Computed values

crystal & symmetry & case & functional & remark & result & measured \\
\hline
(11-20) MgS2 surface & R-3m & 21.9 Å thick film & HSE06 hybrid DFT & - & computed energy gap 2.13 eV & - \\
AlSc2N3 & Immm & - & AM05 & - & computed width of the largest electronic gap close to EF 0.390 eV; computed energy separation between the highest filled and lowest empty states 0.390 eV & - \\
Hf2CrN3 & P-3m1 & - & DFT-LDA & doubtful: it includes the strain energy of another functional's geometry & enthalpy of formation -1.67 eV atom⁻¹ & - \\
SnCSi4 & P1 & - & DFT (PBEsol) & - & average distance from C to its 4 nearest neighbors 1.960 Å & - \\
Mo2Se3Te & Pmm2 & - & PBE+D3(BJ) & - & polycrystalline shear modulus in the Voigt-Reuss-Hill approximation 39.94 GPa; modulus of elasticity (Hill average) 95.72 GPa & - \\
MgMn3F8 & Immm & - & DFT (PBEsol) & - & largest on-site spin moment 4.189 μ_B & - \\
Sn2Si3GeN8 & Pm & - & r2SCAN meta-GGA & - & static εr 10.2 & - \\
Li4Zn4AsP3 & P-43m & - & WC & - & mh* (harmonic average over directions) 0.182 m0 & - \\
fluorite-type LuH2 & - & - & DFT (PBE) & - & enthalpy of formation -0.69 eV atom⁻¹ & formation enthalpy = -208 kJ/mol \\
Ga2SeS & P-6m2 & - & PBE+D3(BJ) & - & enthalpy of formation -0.64 eV atom⁻¹ & - \\
Cu2GaAlO4 & P-3m1 & neutral O vacancy (next to 3 Al and 1 Cu), 32-atom cell, from the pure elements & AM05 & doubtful: it includes the strain energy of another functional's geometry & defect formation energy 5.56 eV & - \\
Ti4GaAlC2 & P-6m2 & N on the C site, sublattice concentration 1/8 & DFT (PBEsol) & - & density of states within about 0.4 eV of the Fermi energy 0.378 states/eV per atom & - \\